Ag₃Cu₅ (space group Cmmm) / PET-MAD-S 1.6 (machine-learned potential) / bulk modulus B0 115 GPa
AuCdCuZn (space group F-43m) / MS2 / electronic density of states near the Fermi level (within about 0.2 eV) 0.245 states/eV per atom / average vF 13.81 10⁵ m/s